Computed values

| Crystal | Space group | Method | Result |
|---|---|---|---|
| FrZnAmTe3 | Cmcm, orthorhombic | r2SCAN+rVV10 | band centre from the Fermi level (filled shells, Te 5s) -10.68 eV; electrons per atom (filled shells, Te 5p) 4.7; band centre from the Fermi level (filled shells, Te 5p) -1.99 eV |
| La6GeAs2Se3 | C2/m, monoclinic | r2SCAN+rVV10 | band centre from the Fermi level (filled shells, Se 4p) -4.09 eV |
| Ba2SrSn2As4 | C2/m, monoclinic | r2SCAN+rVV10 | band centre from the Fermi level (filled shells, As 4s) -10.81 eV; electrons per atom (filled shells, As 4p) 4.2; band centre from the Fermi level (filled shells, As 4p) -2.81 eV |
| LaNiP | P63/mmc, hexagonal | r²SCAN | band centre from the Fermi level (filled shells, P 3p) -3.49 eV |